DFT results

compound & case & functional & remark & result \\
\hline
amorphous oxide with a metal composition of In:Ga:Zn = 1:2:1 & H atom (neighbours Ga at 1.60 Å (which has 3 O), Zn at 1.96 Å (3 O); nearest O at 2.67 and 2.73 Å) at an O vacancy holding one H (charge -1; as H on metal; the missing O was bonded to 1 In, 1 Ga and 1 Zn; nearest metals Ga at 1.8 Å, Zn at 2.1 Å, In at 2.6 Å, Zn at 3.0 Å and Ga at 3.2 Å) & HSE06 on r2SCAN geometries & such values missed their lab check, which had only other elements; a learned potential made the glass; it may ionize in a larger cell; metals trap two of the electrons, and in HSE06 such forms are almost never as stable as charge +1 & ²H quadrupolar coupling constant (C_Q) 0.078 MHz; electric-field-gradient (EFG) asymmetry η 0.12 \\
zinc-blende SiC & substitutional beryllium impurity at the silicon site (Be_Si), net magnetization 1 μB (q = -1), 0 μB (q = -2) & HISS & such values missed their lab check & Franck–Condon energy EFC in final charge state -1, from the ground-state geometry of initial charge state -2 0.75 eV; Huang–Rhys factor S for relaxation in charge state -1 from the geometry of charge state -2 12; effective vibrational energy ħΩ of the charge -1 state along the -1/-2 configuration coordinate 57 meV; Franck–Condon energy EFC in final charge state -2, from the ground-state geometry of initial charge state -1 0.89 eV; Huang–Rhys factor S for relaxation in charge state -2 from the geometry of charge state -1 12; effective vibrational energy ħΩ of the charge -2 state along the -1/-2 configuration coordinate 73 meV \\